Simulation summary

[DFT-r2SCAN] B substituting for Si at the (111) twin boundary in MnP-type NiSi, substituting for Si 1.6 Å from the boundary plane, one solute atom per 1.14 nm² (remark: not checked against measurements): segregation energy relative to a substitutional site in bulk NiSi (negative = favorable segregation) = 0.21 eV